r2SCAN+rVV10//rev-vdW-DF2 run on reaction Ru(C2H5)Cp(CO)2* + O* → Ru(cyclo[CCHCHCHCH])(C2H5)(CO)2* + OH* on Ru(0001) precovered with 7.5 O per nm², lateral cell area: 1.59 nm² (remark: the same calculation in rev-vdW-DF2 missed its lab check on clean surfaces' barriers; an adsorbed state may be short-lived; a lower minimum lies just before the saddle) finished: barrier height from the separately adsorbed reactants = 0.53 eV
r2SCAN with semicore states run on amorphous In-Ga-Zn-O (In:Ga:Zn = 2:2:1), Ga atom (bonded to 4 O at 1.82 to 1.92 Å), melt-quench model no. 7, without defects (remark: such values missed their lab check; a learned potential made the glass) finished: gallium-71 quadrupolar coupling C_Q = -28.0 MHz
HSE06+rVV10 on r2SCAN+rVV10 geometries run on individual Pt atom on a free-standing 1H-MoTe₂ monolayer in which O occupies one Te site of the upper Te plane (remark: not checked against measurements; a trap on the path costs more to leave; from below, a trap on the path costs more to leave) finished: out-of-plane diffusion barrier across the sheet from the top side, from the landing site = 0.55 eV, out-of-plane diffusion barrier across the sheet from the bottom side, from the landing site = 0.86 eV
LAK on r2SCAN geometries run on amorphous InGaZnO4, O atom (bonded to 1 In, 1 Ga and 2 Zn; 2.94 Å from the defect) at an O vacancy (charge 0; the missing O was bonded to 1 In and 3 Zn; nearest metals Zn at 1.6 Å, Zn at 1.8 Å, In at 1.9 Å, Zn at 2.5 Å and Ga at 3.3 Å) (remark: such values missed their lab check; a learned potential made the glass) finished: ¹⁷O quadrupolar coupling constant C_Q = 2.98 MHz